Q: What does HSE06 give for ordered Al0.5Ga1.5SSe2 [#1] (remark: doubtful: it includes the strain energy of another functional's geometry)?
A: The excess enthalpy over a mechanical mixture of Imm2 Ga2SSe2 and Imm2 Al2SSe2 is 1.313 meV/atom.

Task: estimate the HSE06 result for ordered Al1.5Ga0.5SSe2 [#1] (remark: doubtful: it includes the strain energy of another functional's geometry).
Answer: excess enthalpy over a mechanical mixture of Imm2 Ga2SSe2 and Imm2 Al2SSe2 1.276 meV/atom